{"compound": "amorphous InGaZnO_x (In/Ga/Zn molar ratio 5/1/6)", "system": "O atom (bonded to 1 In and 3 Zn; 2.85 Å from the defect) at interstitial H (charge -1; as a hydroxyl; nearest metals Zn at 2.3 Å, Zn at 2.4 Å, Zn at 2.5 Å, In at 2.5 Å and Zn at 2.8 Å)", "method": "r²SCAN", "remark": "not checked against measurements; a learned potential made the glass; it may ionize in a larger cell; metals trap two of the electrons, and in HSE06 such forms are almost never as stable as charge +1; without the cell's charged background, about 0.2 eV higher per unit of positive charge; with the core hole its sign may differ", "O 1s XPS binding energy shift (initial-state approximation) referenced to the mean of all O sites in the defect-free film [eV]": -0.27, "initial-state ΔBE(O 1s) vs. the same atom without the defect [eV]": -0.20}
{"compound": "ordered Mg₀.₅Zn₀.₅O", "space_group": "Pmc2₁", "system": "platinum on the zinc site, alloy with ordered site occupancies, growth conditions best suited to forming the defect, μ_Pt − μ_Pt(elemental) = 0 eV, μ_Zn − μ_Zn(elemental) = -2.13 eV", "method": "r²SCAN with HSE06 band edges", "remark": "the host itself is unstable; the chemical potentials are unsure; not checked against measurements", "formation energy at the VBM for charge state +1 [eV]": 0.75, "formation energy at the VBM for charge state 0 [eV]": 3.12, "formation energy at the VBM for charge state -1 [eV]": 6.13, "formation energy at the VBM for charge state -2 [eV]": 9.86, "ΔH_f (E_F = E_VBM + E_g/2) [eV]": 2.69}
{"compound": "wurtzite gallium(III) nitride", "system": "magnesium-phosphorus pair (Mg_Ga–P_N), charge 0, spin 1/2, about C3v symmetry, nucleus: Ga with 3 N at 1.92 to 1.95 Å and 1 P at 2.23 Å, 2.23 Å from the atom with the most spin, mean of 3 alike", "method": "HSE", "remark": "the isotropic part lacks core polarization", "Fermi contact term for ⁶⁹Ga [MHz]": -43.4, "Ga-69 dipolar hyperfine constant A_dip (A∥ = A_iso + 2A_dip) [MHz]": 3.59}
{"compound": "trinickel silicide (Ni₃Si)", "space_group": "Pm-3m", "system": "dissolved V, element-rich limits at μ_i = μ_i(pure element) or where a vacancy formation energy reaches zero, other compounds neglected", "method": "r²SCAN", "remark": "not checked against measurements", "equilibrium activation energy for diffusion by the interstitial mechanism, relative to its most stable site (Ni-rich limit) [eV]": 5.69, "equilibrium activation energy for diffusion by the interstitial mechanism, relative to its most stable site (Si-rich limit) [eV]": 5.04}
{"compound": "C-type yttria", "system": "germanium-nitrogen pair (Ge_Y–N_O), charge +3, C1 symmetry, local vibrational mode: the highest of 2, mainly a stretch of O-N", "method": "r²SCAN", "remark": "its lab check passed, but had no case like this", "harmonic wavenumber shift Δν for ¹⁵N-for-¹⁴N substitution at the defect's nitrogen atom [1/cm]": -18.6, "Δω_harm (¹⁶O → ¹⁸O at an O site 1.37 Å from the defect N) [1/cm]": -29.0}
{"compound": "θ-aluminum oxide", "space_group": "C2/m", "system": "nitrogen on the oxygen site, O site type: 3 × Al at mean 1.79 Å, spin polarization 0 μB at q = +1 and 1 μB at q = 0", "method": "HISS + one-dimensional multiphonon theory with HSE06 coupling", "remark": "a lower electronic state was found; near or past the s-wave limit, so it only shows fast capture; such values missed their lab check badly, and real capture can be far faster", "direct nonradiative multiphonon hole capture cross section at T = 300 K, initial charge state 0 [cm²]": 2.7e-15}
{"compound": "hexagonal lanthana", "system": "hydrogen-hydrogen pair (Hᵢ–Hᵢ), charge 0, C2h symmetry, local vibrational mode: the 2nd highest of 4, mainly a rattling of the whole H2 molecule", "method": "PBEsol at r²SCAN's lattice", "ω_harm [1/cm]": 776}
{"compound": "zirconium mononitride (ZrN)", "space_group": "Fm-3m", "system": "[110] tensile deformation with full transverse and shear relaxation", "method": "r²SCAN", "remark": "not checked against measurements; in r2SCAN an instability sets in before the peak", "critical engineering strain ε_c at peak tensile stress [%]": 37.5}
{"compound": "Si₀.₇₅Ge₀.₂₅(001) channel strained to Si with HfO₂/SiO₂ as gate dielectric", "system": "Si atom (bonded to 1 H at 1.47 Å, 2 Si at 2.34 to 2.35 Å and 1 Ge at 2.39 Å; bonded to the added H; 4.6 Å into the Si0.75Ge0.25 from the Si0.75Ge0.25/SiO2 interface at the channel's upper face) at a Si vacancy with added 3 H (charge -1; 3.2 Å into the Si0.75Ge0.25 from the Si0.75Ge0.25/SiO2 interface at the channel's upper face) in a stack", "method": "r²SCAN ΔSCF on HSE06 geometries", "remark": "atoms' shifts narrowly missed their lab check; one small model of the interface; the alloy is an ordered stand-in; the frozen core made Si's shifts 12% too large in test molecules", "defect-induced shift in the Si 2p binding energy of the same atom [eV]": -0.44}
{"compound": "monoclinic hafnia", "space_group": "P2₁/c", "system": "carbon-zirconium pair (C_O–Zr_Hf), charge -1, spin 1/2, on the O site with 4 Hf at a mean 2.20 Å, about C1 symmetry, nucleus: Zr with 6 O at 2.06 to 2.30 Å and 1 C at 2.18 Å, part of the defect, 2.18 Å from the atom with the most spin", "method": "DD-PBE0 on HSE06 geometries", "remark": "this charge is never the stable one; the isotropic part lacks core polarization", "b(⁹¹Zr) (axial hf coupling, A∥ = a + 2b) [MHz]": -8.41}
{"compound": "clean (110) surface of InP", "system": "etch step CF3I(g) → CF3 (on 1 In) + I (on 1 P) (CF3I breaking its C-I bond), in-plane supercell area: 1.47 nm2", "method": "transition-state theory on rev-vdW-DF2//r²SCAN+rVV10", "remark": "not checked against measurements", "log10 r (r in s⁻¹ per free site) from the gas phase at 1 Torr, 25 °C": -3.4, "log10 r (r in s⁻¹ per free site) from the gas phase at 1 Torr, 250 °C": -1.3, "log10 r (r in s⁻¹ per free site) from the gas phase at 1 Torr, 600 °C": 0.1, "log10(k/s⁻¹) from the adsorbed state at 25 °C": -1.3, "log10(k/s⁻¹) from the adsorbed state at 250 °C": 4.6, "log10(k/s⁻¹) from the adsorbed state at 600 °C": 7.8}
{"compound": "amorphous InGaZnO₄ with 6.9 × 10¹⁴ OH groups/cm²", "system": "reaction O-H* + Si2H6 → O-SiH3* + SiH4 (first ligand exchange), computational cell spanning 1.16 nm^2", "method": "r²SCAN+rVV10", "remark": "one patch of a glass that a learned potential made; charges from the smooth valence density", "q_Bader(reacting O) at the TS [e]": -1.49, "q_Bader(reacting H) at the TS [e]": 0.65}
{"compound": "gaseous YCl3(PMe3)", "system": "name: trichloro(trimethylphosphine)yttrium", "method": "ωB97X-D3(BJ)", "zero-point vibrational energy (ZPVE) [eV]": 3.221}
{"compound": "clean (100) surface of TiN", "system": "N atom (bonded to H, and to Ti of the surface) of intact adsorbed NH, at a coverage of 0.86/nm²", "method": "PBEsol ΔSCF on r²SCAN+rVV10 geometries", "remark": "not checked against measurements; a bond of the surface opens", "N 1s BE shift from N with 3 bonded H neighbors in NH₃ vapor (WF of the adsorbate-free surface added) [eV]": -6.57}
{"compound": "N on O's site with added F near the interface of amorphous SiO2 on amorphous InGaZnO4", "system": "6.5 Å into the amorphous InGaZnO4 from interface 1", "method": "HSE", "remark": "one site in one model; the glass itself may hold the carrier; includes a wider rearrangement of the stack; an unsure charge correction; this method missed its lab check", "defect level (+6/+4) above E_V of a-InGaZnO₄ [eV]": 0.22, "defect level (+4/+3) above E_V of a-InGaZnO₄ [eV]": 2.12}
{"compound": "Hf adatom on freestanding 1H-MoS₂ (monolayer) with one Mo atom substituted by Re", "method": "RPBE on r²SCAN+rVV10 geometries", "remark": "the same calculation in r2SCAN+rVV10 missed its lab check; a lower state that displaces an atom of the sheet isn't counted", "E_b at the lowest-energy site, relative to the free atom (positive = bound) [eV]": 3.59, "most favourable site energy, adatom on the perfect sheet taken as zero [eV]": -1.66}